S2SeZr in P21/m, carriers: electrons by HSE -> HSE06 conduction-band effective mass in the light-mass direction 0.39 mₑ, HSE06 electron effective mass along the heaviest direction 5.16 mₑ, assured HSE06 electron DOS effective mass 0.77 mₑ, Nv*K* (electrons, HSE06) 4.7, assured HSE06 conduction-band complexity factor 2.7, smallest HSE06 direct gap between the first and second conduction bands near the band edge 0.26 eV
Se2TeZr in Pm by HSE -> calculated E_gap 0.69 eV